Simulation summary

Mo3Si (Pm-3n, cubic), V_Mo–B complex, boron with 2 Si and 6 Mo in its coordination shell
functional: r2SCAN
shortest B-Si distance: 2.27 Å
shortest B-Mo distance: 2.30 Å
distance of B from the nearest ideal Mo site (a vacated one): 0.88 Å